First-principles data

Calculations on As₂Ga₃P (P3m1, trigonal) with LDA yield a conduction-band effective mass of 0.06 m_0.

With LDA (VWN), we obtain for orthorhombic Ca₂Si (Pnma, orthorhombic) (-3% uniaxial deformation along [010], cell otherwise fixed) (remark: doubtful: the gap is so narrow that the bands may be inverted) a conduction-band effective mass of 0.16 m_0.

Calculations on the potassium tantalum vanadium oxide K₂TaVO₆ (Amm2, orthorhombic) with PBEsol yield a conduction-band effective mass of 0.76 m_0.

With WC, we obtain for the strontium arsenide Sr₃As₄ (Fdd2, orthorhombic) (cell parameters taken from Sr₃P₄) a conduction-band effective mass of 0.29 m_0.